Calculated properties

At the r²SCAN level, AsBa2Pt8 (Amm2, no. 38) shows a real relative permittivity (n² − k²) at 633 nm of -3.9 and an Im(ε) at 633 nm of 23. According to r²SCAN, Ti4Rh5Ga (P4/mmm) has a real relative permittivity (n² − k²) at 633 nm of 7.4 and an Im(ε) at 633 nm of 13.